First-principles data

[rigid-ion Morse (force field)] ZrGeO4 (I-4m2), +4.5% biaxial strain in the (110) plane (remark: doubtful: it relaxed to a cell whose proportions differ from the given one's by over 8%): strain energy per atom = 42.03 meV/atom, avg. in-plane stress (+ = tension) = 11.87 GPa
[PET-OMat-S+D3(BJ) (machine-learned potential)] Au1 H1 O2, nanosheet, uniaxial ε = -1.5% along the shortest lattice translation: strain energy per atom = 2.319 meV/atom, σ_2D (uniaxial, tensile positive) = -1.372 N/m
[rigid-ion Morse (force field)] cubic SrTiO3 (Pm-3m, cubic), uniaxial strain ∥ [110]: +2%: strain energy per atom = 3.663 meV/atom, stress along the uniaxial loading direction (positive for tension) = 4.803 GPa
[LDA (VWN)] Ge2 Sc2 Te5 (P-3m1, trigonal), uniaxial strain ∥ [1-100]: +2% (remark: doubtful: it includes the strain energy of another functional's geometry): strain energy per atom = 7.300 meV/atom
[PBE] Hf1 O2 (P4_2/nmc, tetragonal), under biaxial strain of -0.5% in the (001) plane: strain energy per atom = 1.101 meV/atom, avg. in-plane stress (+ = tension) = -2.895 GPa
[MACE-MPA-0 (machine-learned potential)] LaPd2Sb2 (P4/nmm), -0.5% biaxial strain in the (100) plane: strain energy per atom = 0.387 meV/atom, avg. in-plane stress (+ = tension) = -0.536 GPa
[PBE+D3(BJ)] fluorite-type SrF2, +1.6% equibiaxial strain in (110), other strain components zero: strain energy per atom = 4.739 meV/atom, avg. in-plane stress (+ = tension) = 2.731 GPa
[PET-MAD-S 1.6 (machine-learned potential)] WP2 (C2/m), +2.4% uniaxial strain along [001], other dimensions held: strain energy per atom = 8.097 meV/atom, stress along the uniaxial loading direction (positive for tension) = 7.213 GPa